{"formula": "AlSeO4F", "sg": "P-1, triclinic", "xc": "DFT-LDA", "calculated maximum bandgap in the neighbourhood of the Fermi energy [eV]": 3.514, "calculated HOMO-LUMO gap [eV]": 3.514}
{"formula": "ReSrF6 (001)", "sg": "Fm-3m, cubic", "case": "13.0 Å thick layer", "xc": "HISS", "calculated energy band gap [eV]": 4.77}
{"formula": "InPd14Mg", "sg": "P4/mmm, tetragonal", "case": "B_i[0], 32-atom supercell", "xc": "r2SCAN meta-GGA", "DOS near E_F (about ±0.4 eV) [states/eV per atom]": 0.956}
{"formula": "HfTe3", "sg": "P21/m, monoclinic", "case": "substitutional vanadium impurity at the Hf site, site fraction 1/8", "xc": "HSE06 hybrid DFT", "DOS near E_F (about ±0.4 eV) [states/eV per atom]": 0.216, "spin polarization around the Fermi energy [%]": -5.03, "largest local magnetic moment (spin contribution) [μ_B]": 2.098}
{"formula": "MnBa2O4 (100)", "sg": "I4/mmm, tetragonal", "case": "9.8 Å thick layer", "xc": "vdW-DF-cx", "remark": "not the ground state", "total magnetic moment per atom [μB per atom]": 0.43}
{"formula": "ZnCd4Mg3O8", "sg": "Pmm2, orthorhombic", "xc": "DFT (PBEsol)", "VRH shear modulus G [GPa]": 64.00, "VRH Young's modulus [GPa]": 168.2, "Poisson's ratio ν_H in the Hill approximation": 0.314}
{"formula": "BiSc2O2 (101)", "sg": "I4/mmm, tetragonal", "case": "3.5 Å thick layer", "xc": "MACE-MPA-0 (machine-learned potential)", "surface formation energy [J/m2]": 0.60}
{"formula": "BeP2 (001)", "sg": "P41212, tetragonal", "case": "12.7 Å thick layer", "xc": "DFT (PBEsol)", "surface formation energy [J/m2]": 0.88}